Formula & Symmetry & Case & Functional & Remark & Result \\
\hline
orthorhombic NiSi & Pnma & unsupported Ø 0.64 nm nanowire with [100] axial orientation, made, 14-atom Ni7Si7 repeat unit & PBEsol on rescaled r2SCAN geometries & partly reconstructed from the ideal cut; functionals differ widely on its moments & density of states at the Fermi level 0.974 states/(eV atom) \\
TiN & Fm-3m & free-standing 2.96 nm thick (100) film, 14 atomic layers & r²SCAN & - & density of states at the Fermi level 0.408 states/(eV atom) \\
cubic AlRu & Pm-3m & unsupported (111) film with a thickness of 1.12 nm, made, 13-layer slab, Al-terminated on both sides & PBEsol + non-self-consistent spin-orbit coupling on rescaled r2SCAN geometries & - & density of states at the Fermi level 1.14 states/(eV atom) \\
orthorhombic Si2Ti & Fddd & unsupported Ø 0.56 nm nanowire with [001] axial orientation, made, a shortest and c longest, Ti5Si10 per period, 15 atoms in total & PBEsol on rescaled r2SCAN geometries & partly reconstructed from the ideal cut & density of states at the Fermi level 0.517 states/(eV atom) \\
Ni2Si & Pnma & randomly placed Si vacancies, 12.0 per 100 lattice sites, or 36% of the Si sites & PBEsol & the lattice partly rebuilt itself on relaxing; not fully relaxed & density of states at the Fermi level 0.69 states/(eV atom) \\
a-Mo60Si15N25 & - & formed by rapid cooling of the melt & PBEsol & a learned potential made the glass & density of states at the Fermi level 0.57 states/(eV atom) \\
CoSi2 & Fm-3m & free-standing 1.13 nm thick (110) film, 6 atomic layers, with 5 F atoms/nm² adsorbed in an ordered layer on the top face & RPBE on rescaled r2SCAN geometries & - & density of states at the Fermi energy per conductor atom 0.447 states/(eV atom) \\
cubic Ir & Fm-3m & unsupported Ø 1.23 nm nanowire with [100] axial orientation, made, 32 atoms per period & RPBE on rescaled r2SCAN geometries & - & density of states at the Fermi level 1.21 states/(eV atom) \\
a-W45B30N25 & - & formed by rapid cooling of the melt & PBEsol & some light atoms bonded to each other; a learned potential made the glass & density of states at the Fermi level 0.34 states/(eV atom) \\
tetragonal PTa & I4_1md & unsupported (112) film with a thickness of 0.65 nm, made, asymmetric slab of 6 atomic layers, Ta-terminated top surface & RPBE on rescaled r2SCAN geometries & functionals differ widely on its moments & density of states at the Fermi level 0.876 states/(eV atom) \\
cubic Mo & Im-3m & random distribution of Si on the Mo sublattice, c = 3.0/100 per lattice site & LDA on PBEsol geometries & - & density of states at the Fermi level 0.56 states/(eV atom) \\
Al & Fm-3m & randomly placed Si atoms on Al sites, 12.0 per 100 lattice sites & r2SCAN on PBEsol geometries & - & density of states at the Fermi level 0.38 states/(eV atom) \\
Ta & Im-3m & randomly placed interstitial N atoms, 6.0 per 100 lattice sites & LDA on PBEsol geometries & - & density of states at the Fermi level 1.0 states/(eV atom) \\
cubic NTa & Fm-3m & random distribution of Si on the Ta sublattice, Ta-site fraction 24%, overall site fraction 12.0/100 & LDA on PBEsol geometries & the perfect host distorts too; many defects may have changed form on relaxing & density of states at the Fermi level 0.26 states/(eV atom) \\
hexagonal Co & P6_3/mmc & unsupported (0001) film with a thickness of 1.78 nm, made, 9 monolayers & PBEsol & - & density of states at the Fermi level 0.845 states/(eV atom) \\
orthorhombic RhSi & Pnma & anti-site disordering, S_LRO = 0.90, versus 1 for the ordered crystal and 0 for random site occupancy & r2SCAN on PBEsol geometries & a cell changed shape, which a film might not allow & density of states at the Fermi level 0.32 states/(eV atom); per-atom energy increase over the pristine crystal 0.131 eV/atom \\